| Formula | Symmetry | Theory | Result |
|---|---|---|---|
| Co4 In1 Pa4 Sn3 | P-43m, cubic | phonons alone in r2SCAN, at 300 K | electron mean free path λ (300 K) 2.8 nm |
| Ti6AuBi | Pm-3 | isotropic Eliashberg theory in PBEsol | superconducting transition temperature from isotropic Eliashberg theory 0.3 K |